Computed values

| Compound | Case | Functional | Remark | Ga 2p core-level binding energy shift relative to the Ga average in the defect-free film [eV] |
|---|---|---|---|---|
| low-density a-InGaZnO4 (ρ = 5.53 g/cm³) | Ga atom (neighbours O at 1.80, 1.81, 1.83 and 1.93 Å; nearest metal Ga at 2.85 Å; 1.8 Å from the defect) at an O vacancy (charge +2; the missing O was bonded to 2 Ga and 1 Zn; nearest metals Ga at 1.8 Å, Zn at 2.0 Å, Ga at 2.1 Å, Ga at 3.3 Å and Ga at 3.7 Å) | r2SCAN ΔSCF | not checked against measurements; a learned potential made the glass; without the cell's charged background, about 0.2 eV higher per unit of positive charge | 0.18 |